A neutral Te-on-Ti antisite defect (Te_Ti) (site 1 of 2) in Ti3NTe in Cmcm (30-site supercell) was studied in PBEsol, where its density of states N(E) averaged over approximately E_F ± 0.4 eV equals 0.665 states/eV per atom.
Within WC, CaAuZn2Ga in Fmm2 is found to have a density of states N(E) averaged over approximately E_F ± 0.4 eV of 0.445 states/eV per atom.
A neutral Se self-interstitial (Se_i) in Sc6PtSe2 in P-62m (27-site supercell) was studied in r2SCAN+SOC, where its density of states N(E) averaged over approximately E_F ± 0.4 eV equals 0.772 states/eV per atom.
Within r2SCAN, a Cu dopant on an In site (Cu_In) (11-fold site) in Pd2In3 in P-3m1 (1/18 substitution) is found to have a density of states N(E) averaged over approximately E_F ± 0.4 eV of 0.308 states/eV per atom.